First-principles data

| compound | symmetry | case | experimental value | functional | result |
|---|---|---|---|---|---|
| AgInTe2 | I-42m | +0.5% biaxial strain in the (110) plane | unstrained AgInTe2 (I-42d): smallest direct gap = 1.12 eV (300 K, absorption) | DFT-HSE06 | calculated smallest direct gap 1.723 eV |
| HfSr2S4 | I4/mmm, tetragonal | in the Ba2HfS4 lattice | - | r²SCANh | calculated smallest direct gap 1.965 eV; median of the energy distribution of optical transitions 5.948 eV |
| wurtzite CdO | - | initial space group Cmc21 | CdO (Fm-3m): smallest direct gap = 2.35 eV (295 K) | DFT-r2SCAN | calculated smallest direct gap 0.161 eV |
| CaCd2Zn2Te5 | Imm2 | - | - | DFT-HSE06 | calculated smallest direct gap 1.930 eV |
| PdBa2H4 | I4/mmm, tetragonal | - | - | DFT-PBEsol | calculated smallest direct gap 1.652 eV |
| Zn2HgBeS4 | R3m, rhombohedral | - | - | DFT-r2SCAN | calculated smallest direct gap 1.418 eV |
| Al5P4As | I-4m2, tetragonal | -3.6% [100] uniaxial strain | - | DFT-HSE06 | calculated smallest direct gap 2.091 eV |
| AgNa2P | Cmcm, orthorhombic | - | - | DSH | calculated smallest direct gap 1.470 eV |